Computed values

compound; space group; case; method; remark; net spin moment [μB per atom]; experimental value
Co2NiB (cobalt nickel boride); I-4, no. 82; (100) face, d_slab = 8.4 Å; r²SCAN; -; 0.9; -
Sc2MnGe2 (scandium manganese germanide); P4/mbm, no. 127; (100) face, d_slab = 6.5 Å; r²SCAN; not the ground state; 0.8; -
dicalcium manganate; -; slab model of the (010) surface, around 14 Å in thickness, indices relative to the ordered structure's axes; PBEsol; -; 0.4; -
CaMnCl4; P2/m; -; r²SCAN; -; 0.8; -
SrCuNiF6 (strontium copper nickel fluoride); C2, no. 5; (100) face, d_slab = 5.4 Å; HISS; -; 0.3; -
InFeTa2O8 (indium iron tantalum oxide); Cm, no. 8; -; PBEsol; -; 0.4; -
Sc-Ag-Cu compound Sc4AgCu; P4/mmm, no. 123; (110) face, d_slab = 9.1 Å; HSE06; -; 0.1; -
Fe-Co-Ni compound FeCo3Ni8; P-31m, no. 162; (10-10) face, d_slab = 7.4 Å; HSEsol; doubtful: the cells may be in different spin or electronic states, so their differences needn't come from the stated change; 1.3; -
Fe-Co compound Fe2Co3; R-3m, no. 166; (0001) face, d_slab = 10.1 Å; PBEsol; not the ground state; 1.9; -
Ni-Cu compound Ni5Cu; P4/mmm, no. 123; -; HSE06; -; 0.6; -
Mn-Fe-Ni compound MnFe5Ni4; P4mm, no. 99; (110) face, d_slab = 6.9 Å; SOGGA; doubtful: the run may have ended in a false, metastable or unconverged electronic or spin state; 1.7; -
fcc cobalt; -; -; MS0; -; 1.7; saturation moment per atom = 1.7 μB (fcc, bulk phase value)
PtNiCu3; Imm2; (010) surface, 5.3 Å film; r2SCAN+rVV10; -; 0.1; -
Fe-Al compound Fe4Al3; -; slab model of the (001) surface, approx. thickness: 10 Å, orientation: {100} (parent cubic basis), substitution: In for outermost Al; HSE06; -; 1.5; -
L12 Fe3Ga; Pm-3m; -; r²SCAN; -; 1.8; -
Co-Ni-Cu compound CoNiCu3; R3m, no. 160; (11-20) face, d_slab = 6.2 Å; r2SCAN+rVV10; -; 0.5; -
LiCeCu2P2 (lithium cerium copper phosphide); -; slab model of the (11-20) surface, with a thickness of about 8 Å; BEEF-vdW; -; 0.2; -
TaV2Ge6 (tantalum vanadium germanide); C222, no. 21; (001) face, d_slab = 19.8 Å; r²SCAN; -; 0.2; -
L10 CoNi; P4/mmm, no. 123; (110) face, d_slab = 6.9 Å; WC; -; 1.2; -
lanthanum monoxide; -; slab model of the (110) surface, ca. 10 Å thick, outermost lanthanum exchanged for neodymium; PBEsol; -; 0.5; -
Ir-Co compound Ir3Co; I4/mmm, no. 139; (100) face, d_slab = 7.5 Å; mBEEF; -; 0.7; -
Ca2VO4 (calcium vanadium oxide); -; slab model of the (010) surface, thickness ≈ 14 Å, indices referred to the ordered cell, Sr substituted for the outermost Ca; HSE06; -; 0.1; -
Ti2VO6 (titanium vanadium oxide); Pnnm, no. 58; (001) face, d_slab = 12.4 Å; PBEsol; -; 0.1; -
molybdenum dioxide; Fm-3m, no. 225; -; r2SCAN+D3(BJ)-ATM; -; 0.7; -